DFT results

At the HSEsol level, a neutral Ti-site vacancy (VTi) in rutile TiO$_{2}$ (24-atom simulation cell) shows a computed width of the largest electronic gap close to E$_{F}$ of 1.533 eV, a computed E$_{LUMO}$ − E$_{HOMO}$ of 0.329 eV, a total magnetization of the cell of 4 μB and a highest spin moment of any atom of 0.782 μB. When undoped TiO2 (rutile, P42/mnm) is measured, the band gap is 3.0 eV (direct).
According to r2SCAN, neutral Cd on the Mg site (CdMg) in rhombohedral MgCdSe$_{2}$ (space group R3m, no. 160) (relative to the pure elements, supercell of 28 atoms) has an E$_{f}$ of 1.4 eV.
At the HSE06@PBE level, the (001) surface of cubic KF (space group Fm$\bar{3}$m, no. 225) (thickness t = 16.3 Å) shows an EA of 0.7 eV.
According to PBEsol, HfZrC2 (space group P4/mmm) has an electronic DOS in a window of about ±0.4 eV centered on the Fermi energy of 0.149 states/eV per atom.